First-principles data

When Zr3S3Se2Te (P3m1) (+0.8% biaxial strain in the (0001) plane) is calculated with r²SCAN+D3(BJ), the theoretical E_gap is 0.00 eV. When SnTi4S10 (C2/m) (+3.6% biaxial strain in the (001) plane) is calculated with B3LYP, the theoretical E_gap is 1.37 eV. When Xe (Fm-3m) (started as fcc) is calculated with HSE06+D3, the theoretical E_gap is 7.38 eV. As measured, Xe (solid) has a band gap of 9.28 eV (ionization to conduction band bottom). When B2 RhSc is calculated with LAK, the theoretical E_gap is 0.00 eV. When it is measured, the band gap is 0 eV (CsCl type, a metal, no gap). We ran HSE06 on HgPtBa2N (P4/mmm) and found that its theoretical E_gap is 0.00 eV. When C2H9N4O4P (Cc) is calculated with HSE06+D3, the theoretical E_gap is 6.60 eV. When Ag5SbSe4 (C2/m) is calculated with vdW-DF-C09, the theoretical E_gap is 0.00 eV. When AlIr6Mg5 (Immm) is calculated with vdW-DF-cx, the theoretical E_gap is 0.00 eV. We ran PBEsol on MgCd4S3Se2 (R3m) and found that its theoretical E_gap is 0.90 eV. We ran PBEsol+SOC on MnWVGe (F-43m) (remark: not the ground state; doubtful) and found that its theoretical E_gap is 0.00 eV. We ran r2SCAN on Ga2MnV3C2 (P-6m2) and found that its theoretical E_gap is 0.00 eV. When Cr3K2CsTe6 (C2/m) (spins ferromagnetic) is calculated with HSE06, the theoretical E_gap is 0.69 eV.